Calculations on an undercoordinated Si atom with three O neighbours near the interface of 4H-SiC/SiO₂ on the polar faces of the 4H-SiC (4.6 Å into the amorphous SiO2 from interface 1, the Si face, (0001), of 4H-SiC against SiO2, total charge 0, reaction: Si• + H2 → Si-H + H) with HISS + transition-state theory with a kT/h prefactor (remark: one path at one site in one model; the same calculation in HSE06 missed its lab check) yield a common logarithm of the forward rate coefficient in s⁻¹, with zero-point correction, at 125 °C of 8.3, a common logarithm of the forward rate coefficient in s⁻¹, with zero-point correction, at 400 °C of 10.4, a zero-point-corrected log10 of the reverse reaction rate in s⁻¹ at 125 °C of 10.3 and a zero-point-corrected log10 of the reverse reaction rate in s⁻¹ at 400 °C of 11.6. With r²SCAN + transition-state theory with a kT/h prefactor, we obtain for a Ge dangling bond (backed by three Si) near the interface of SiO2 on relaxed Si0.75Ge0.25(001) (0.5 Å into the Si0.75Ge0.25 from interface 2, total charge +1, reaction: Ge-H + H on an anion → bare Ge + H2) (remark: one path at one site in one model; the same calculation in HSE06 missed its lab check) a common logarithm of the forward rate coefficient in s⁻¹, with zero-point correction, at 125 °C of 10.1, a common logarithm of the forward rate coefficient in s⁻¹, with zero-point correction, at 400 °C of 11.5, a zero-point-corrected log10 of the reverse reaction rate in s⁻¹ at 125 °C of 9.1 and a zero-point-corrected log10 of the reverse reaction rate in s⁻¹ at 400 °C of 10.9. Calculations on a Si dangling bond (backed by three Si, a centre of the Pb family) near the interface of Si4O5N2 on Si(001) (0.9 Å into the Si from interface 1, total charge 0, reaction: Si-H → bare Si + H on a nearby anion) with RPBE + transition-state theory with a kT/h prefactor (remark: one path at one site in one model; the same calculation in HSE06 missed its lab check) yield a common logarithm of the forward rate coefficient in s⁻¹, with zero-point correction, at 125 °C of -9.9, a common logarithm of the forward rate coefficient in s⁻¹, with zero-point correction, at 400 °C of -0.4, a zero-point-corrected log10 of the reverse reaction rate in s⁻¹ at 125 °C of 8.7 and a zero-point-corrected log10 of the reverse reaction rate in s⁻¹ at 400 °C of 10.6. With RPBE + transition-state theory with a kT/h prefactor, we obtain for a regular Ge-O bond near the interface of GeO2 on Ge(001) (1.4 Å into the amorphous GeO2 from interface 1, total charge 0, reaction: Ge-O + HF → Ge-F + H-O) (remark: one path at one site in one model; may include a change elsewhere in the stack; the bonds that change differ from those named; more than one step, with one saddle converged; the reactants have a lower arrangement; not checked against measurements) a common logarithm of the forward rate coefficient in s⁻¹, with zero-point correction, at 125 °C of 5.8 and a common logarithm of the forward rate coefficient in s⁻¹, with zero-point correction, at 400 °C of 8.9.